DFT results

[DFT-r2SCAN] Zr3GeO8 (space group I-42m), pair of Ge_Zr and Zr_Ge antisite defects, charge: 0: defect formation energy E_form of a closely spaced antisite pair = 1.49 eV